First-principles data

Formula & System & Functional & Remark & Result \\
\hline
Sn_4/ML-MoTe2 (ML = monolayer) & lowest form found, unreacted with the surface & rev-vdW-DF2 & the same calculation in r2SCAN+rVV10 missed its lab check; the program warned about an electronic state & binding energy per atom relative to free atoms (positive = bound) 2.54 eV \\
cluster of 2 Mn atoms on freestanding single-layer MoS2 with one S vacancy per 16 top-layer S sites & lowest form found, unreacted with the surface & DFT (PBEsol) & the same calculation in r2SCAN+rVV10 missed its lab check; the flat form isn't level & binding energy per atom relative to free atoms (positive = bound) 2.92 eV \\
4-atom Fe cluster on the bare GaN(10-10) surface & lowest form found, unreacted with the surface & HSE06+D3(BJ)//r²SCAN+rVV10 & the same calculation in r2SCAN+rVV10 missed its lab check; rests on an intact structure that is metastable against reacting with the surface; the flat form isn't level & binding energy per atom relative to free atoms (positive = bound) 2.80 eV; E_2 + E_2 − EN (adsorbed clusters, N the total number of atoms) 1.62 eV \\
a 2-atom Sn cluster on 4H-SiC(0001), with one H on each top Si atom & lowest form found, unreacted with the surface & DFT (PBEsol) & the same calculation in r2SCAN+rVV10 missed its lab check; the program warned about an electronic state & binding energy per atom relative to free atoms (positive = bound) 1.52 eV \\
Nb_6 on hydroxylated α-Al2O3(0001) (15.3 bridging OH nm⁻²) & lowest form found, unreacted with the surface & DFT (PBEsol) & the same calculation in r2SCAN+rVV10 missed its lab check; may include a change of the surface itself; rests on an intact structure that is metastable against reacting with the surface; the program warned about an electronic state & binding energy per atom relative to free atoms (positive = bound) 5.13 eV \\
Sn_6 cluster on the bare TiSi2(001) surface of the C54 phase & lowest form found, unreacted with the surface & DFT (PBEsol) & the same calculation in r2SCAN+rVV10 missed its lab check; the program warned about an electronic state; the thin slab distorts; the surface is metastable, as it has a lower form & binding energy per atom relative to free atoms (positive = bound) 4.16 eV \\
a 6-atom Nb cluster on bare monoclinic HfO2(-111) & lowest form found, unreacted with the surface & rev-vdW-DF2 & the same calculation in r2SCAN+rVV10 missed its lab check; the program warned about an electronic state & binding energy per atom relative to free atoms (positive = bound) 5.53 eV \\
Pd_4 cluster on TiN(111) with F at 100% of the next-layer N sites & lowest form found, unreacted with the surface & RPBE & the same calculation in r2SCAN+rVV10 missed its lab check; rests on an intact structure that is metastable against reacting with the surface; an idealized termination & binding energy per atom relative to free atoms (positive = bound) 1.44 eV; E_2 + E_2 − EN (adsorbed clusters, N the total number of atoms) 3.59 eV \\
Nb_3 on clean β-Si3N4(0001) & lowest form found, unreacted with the surface & DFT (PBEsol) & the same calculation in r2SCAN+rVV10 missed its lab check; a much lower form may have been missed; the program warned about an electronic state; the surface is metastable, as it has a lower form & binding energy per atom relative to free atoms (positive = bound) 7.32 eV \\
supported Bi_4 cluster on 1L SnS2 (1T polytype) & lowest form found, unreacted with the surface & rev-vdW-DF2 & the same calculation in r2SCAN+rVV10 missed its lab check & binding energy per atom relative to free atoms (positive = bound) 2.41 eV; E_2 + E_2 − EN (adsorbed clusters, N the total number of atoms) 2.07 eV \\
supported Nb_6 cluster on 1L PtSe2 (1T polytype) & lowest form found, unreacted with the surface & rev-vdW-DF2 & the same calculation in r2SCAN+rVV10 missed its lab check; a much lower form may have been missed; a larger cell may hold a lower, longer shape; rests on an intact structure that is metastable against reacting with the surface; the program warned about an electronic state; the flat form isn't level & binding energy per atom relative to free atoms (positive = bound) 5.35 eV \\
Pd_4 cluster on α-cristobalite SiO2(101) (2.4 OSiMe3/nm², 2.4 OH/nm²) & lowest form found, unreacted with the surface & HSE06+D3(BJ)//r²SCAN+rVV10 & the same calculation in r2SCAN+rVV10 missed its lab check; may include a change of the surface itself; an atom lies within the surface & binding energy per atom relative to free atoms (positive = bound) 1.89 eV \\
Nb ad-cluster of 4 atoms on Al(111) & lowest form found, unreacted with the surface & DFT (PBEsol) & the same calculation in r2SCAN+rVV10 missed its lab check; rests on an intact structure that is metastable against reacting with the surface; the program warned about an electronic state & binding energy per atom relative to free atoms (positive = bound) 6.10 eV \\
a 4-atom Bi cluster on θ-TaN(0001), with a full layer of NH in the places of the next N & lowest form found, unreacted with the surface & RPBE & the same calculation in r2SCAN+rVV10 missed its lab check; an idealized termination & binding energy per atom relative to free atoms (positive = bound) 1.93 eV; E_2 + E_2 − EN (adsorbed clusters, N the total number of atoms) 2.69 eV \\